DFT results

Task: estimate the DFT-r2SCAN result for a Zn atom (bonded to 4 O; to 5 O without the defect; 2.23 Å from the defect) at an O vacancy (charge 0; the missing O was bonded to 2 In, 1 Ga and 1 Zn; nearest metals Ga at 1.5 Å, Zn at 2.2 Å, In at 2.3 Å, In at 2.8 Å and Ga at 3.3 Å) in a-InGaZnO$_4$ (cooling rate 270 K/ps) (remark: such values missed their lab check; a learned potential made the glass).
Answer: quadrupole coupling C_Q of ⁶⁷Zn 28.0 MHz and field-gradient asymmetry η 0.60